Computed values

PBEsol on HSE06 geometries predicts that a N–Ag defect pair (N_O–Ag_Zn) in zincite (zinc oxide) (charge +3, spin 1/2, about Cs symmetry, nucleus: Zn with 3 O at 1.89 to 1.90 Å, 2.55 Å from the atom with the most spin) (remark: the isotropic part lacks core polarization) has a ⁶⁷Zn Fermi contact parameter a of -0.64 MHz and a Zn-67 anisotropic HFCC A_dip (A∥ = A_iso + 2A_dip) of 0.26 MHz.
r2SCAN on HSE06 geometries predicts that a H–Zn defect pair (H_i–Zn_Al) in corundum (alumina) (charge +1, spin 1/2, about C1 symmetry, nucleus: Zn with 4 O at 1.83 to 2.23 Å and 1 H at 2.03 Å, part of the defect, 2.59 Å from the atom with the most spin) (remark: the isotropic part lacks core polarization) has a ⁶⁷Zn Fermi contact parameter a of -9.85 MHz and a Zn-67 anisotropic HFCC A_dip (A∥ = A_iso + 2A_dip) of 2.14 MHz.